Computed values

At the HSE06@PBE level, hexagonal gallium(II) sulfide ((0001)-plane biaxial strain: +2%) shows a calculated minimum direct band gap of 1.938 eV. Experiment gives unstrained GaS (hexagonal layered, P63/mmc) a smallest direct gap of 3.1 eV. At the rSCAN level, the silver manganese indium telluride AgMn2InTe4 (space group I-42m, no. 121) shows a calculated minimum direct band gap of 1.551 eV.